## TiAlH6 (space group R-3)
PBEsol+DMFT results
maximum long-time d-shell magnetic moment in the paramagnetic phase: 0.362 μ_B
largest instantaneous d-electron local moment: 1.549 μ_B
ratio of the quasiparticle effective mass to the band mass: 1.444